Calculated properties

At the r2SCAN meta-GGA level, the (1 1 0) C15 Cr₂Nb surface (a half-occupied layer of Cr termination above NbCr) shows a WF of 4.4 eV.